Computed values

According to r2SCAN+rVV10, a single Mo adatom on Cu(111) with 0.25 ML Ti substituted into the top layer (remark: not checked against measurements; the program warned about an electronic state; the added element's arrangement is assumed) has a lowest hopping diffusion barrier of 0.314 eV. According to RPBE, a homoepitaxial Ru adatom on Ru(0001) under 1.5% biaxial tensile strain (remark: not checked against measurements) has a lowest hopping diffusion barrier of 0.578 eV. At the r2SCAN+rVV10 level, a single Ru adatom on Ta(110) with Zn in a quarter of its top layer (remark: not checked against measurements; the added element's arrangement is assumed) shows a lowest hopping diffusion barrier of 1.204 eV and an E$_{exch}$, barrier for swapping with a top-layer atom of 0.974 eV. According to r2SCAN+rVV10, a single Cu adatom on Co(0001) with 0.25 ML Sb substituted into the top layer (remark: not checked against measurements; the added element's arrangement is assumed) has a lowest hopping diffusion barrier of 0.337 eV and an E$_{exch}$, barrier for swapping with a top-layer atom of 0.933 eV.